First-principles data

outward hopping of N atoms at the RuAl(110) surface with Al/Ru termination (4 N* per cell, areal density 5.3 nm⁻², weakest-binding N emerging from its minimum-energy site ≤ 2.15 Å deep to its minimum-energy surface site, other N* staying adsorbed) was studied in r²SCAN+rVV10 on rescaled rev-vdW-DF2 geometries (remark: not checked against measurements; the slab may have a lower magnetic state), where its overall activation energy (no ZPE) equals 0.55 eV.
C diffusion into the Ni/Si-terminated NiSi(010) surface (b < a < c setting, C coverage 1.7 nm⁻², lowest-energy site ≤ 2.15 Å deep → lowest-energy site 2.15–4.3 Å deep) was studied in r²SCAN+rVV10 on rescaled rev-vdW-DF2 geometries (remark: not checked against measurements; a host atom moved far off its site; the saddle leads to a state with a displaced host atom), where its overall activation energy (no ZPE) equals 1.81 eV.